According to transition-state theory on HSE06-D3(BJ)//r2SCAN+rVV10 (no better than guessing on published processes), the initial uptake of dicarbonyl(cyclopentadienyl)(ethyl)ruthenium with no inhibitor on model Cu native oxide (Cu2O(100), [μ-OH] = 5.6 nm⁻²) vs. a-SiO2 ([OH] = 4.1 nm⁻²) (precursor at 10 Pa) (remark: r2SCAN+rVV10 missed its lab check on sticking probabilities; first steps on ideal surfaces, not a film's selectivity; one patch of a glass that a learned potential made; the limits are for a further step that takes 1 s or no time; the slab has a lower form; this approach missed its lab check on selectivity; uptake on SiO2 is rough; uptake on oxidised Cu may be too high) has a lower limit of log10 of the uptake rate on oxidised Cu over that on SiO2 (350 °C) of -5.6 and a upper limit of log10 of the uptake rate on oxidised Cu over that on SiO2 (350 °C) of -3.4.